First-principles data

compound, space group, case, theory, result
RhCoAs2, No. 26, -, PET-OMat-S (machine-learned potential), average volume per atom 14.7 Å3/atom
SnGa4Sb2Te, No. 42, Fmm2-type ordering, GGA-PBEsol, energy difference ΔE with respect to the I-42m ordered configuration 13.16 meV/atom
Al5AgNi, No. 160, -, GGA-PBEsol, calculated Eg 0.00 eV
monoclinic fergusonite lutetium niobate, -, under uniaxial strain of +1% in the [010] direction, HSE12s+SOC, calculated Eg 5.60 eV